DFT results

Formula; Symmetry; Method; Lowest ω_opt(Γ) (< 0 if imaginary) [1/cm]
intermetallic TiNbMo2; P2/m; MACE-MPA-0 (machine-learned potential); 163.2